| Crystal | Symmetry | System | Functional | Remark | Result |
|---|---|---|---|---|---|
| Heusler HoPd2Sn(111) surface | - | outermost layer half a plane of Sn, subsurface Pd | r²SCAN | - | surface energy σ 1.29 J/m2 |
| HfO2 (hafnium oxide) | Pca21, No. 29 | Mg_Hf | PBE0 | the host may rearrange around Mg_Hf(0) | metastable trap level E_t − E_v (0/-) 1.55 eV |